Computed values

O diffusion along the Σ19 (331)[1-10] symmetric tilt grain boundary in fcc Cu / DFT (PBEsol) (remark: the same calculation in r2SCAN missed its lab check) / barrier to interstitial diffusion of O along [1-10]: 0.15 eV / barrier to interstitial diffusion of O along [11-6]: 1.29 eV
O diffusion along the Ir(111)/Si-terminated 3C-SiC(111) coincidence interface, matched at 4:3 surface cells, rotated by 30°, SiC strained by 1.9% and 1.9% / RPBE (remark: the same calculation in r2SCAN missed its lab check; an idealized interface) / barrier to interstitial diffusion of O along [-101]: 1.82 eV / barrier to interstitial diffusion of O along [1-21]: 1.82 eV